DFT results

Formula; Space group; Case; Functional; Remark; Defect formation energy [eV]
Rb2PtI6; Fm-3m; neutral Cu interstitial, 36-atom cell, from the pure elements; PBEsol; doubtful; 0.7